DFT results

Crystal	Space group	Theory	BSE absorption cross-section at the first N K-edge peak [Mb]
nitrosonium hexafluorophosphate ((NO)(PF₆))	No. 146	the Bethe-Salpeter equation for an X-ray absorption spectrum (on r²SCAN's bands)	17.412
NHF6	P3m1	the Bethe-Salpeter equation for an X-ray absorption spectrum (on r²SCAN's bands)	30.526